Simulation summary

Crystal; Space group; Case; Functional; Remark; Result
Pt-substitutional Cu in freestanding ML 1T-PtSe2; -; -; HSE06 hybrid DFT; such sites, shapes and spins missed their lab check; "Cu–Se bond length to the nearest neighbor (q = +1) 2.39 angstrom; atomic charge of Cu by Bader partitioning, total charge +1 0.46 e; net magnetic moment from spin at q = 0 1 Bohr magnetons; Cu–Se bond length to the nearest neighbor (q = 0) 2.41 angstrom; atomic charge of Cu by Bader partitioning, total charge 0 0.50 e; net magnetic moment from spin at q = -1 2 Bohr magnetons"
wurtzite cadmium(II) selenide; P63mc; Cu_Cd; DD-RSH-CAM; -; "nearest-neighbor Cu-Se distance (charge state 0) 2.46 angstrom; Δr(Cu) from the lattice site, q = 0 0.01 angstrom; nearest-neighbor Cu-Se distance (charge state -1) 2.47 angstrom; Δr(Cu) from the lattice site, q = -1 0.02 angstrom"